Calculated properties

BLYP gives Cr1 La1 Si1 (P4/nmm, tetragonal) a net moment of 0.81 μB per atom.